Computed values

m-HfO2, point defect Se(O), O site type: 3 × Hf at mean 2.08 Å, spin polarization 0 μB at q = +2 and 1 μB at q = +1 / DFT-HSE06 (remark: it has rearranged away from the named sites; one charge is never the lowest (negative U); the host also self-traps holes; such energies were too low in their lab check) / vertical PL energy, valence band hole captured by the defect at q = +1 0.62 eV / Franck-Condon photoionization energy for hole release from charge +2 4.67 eV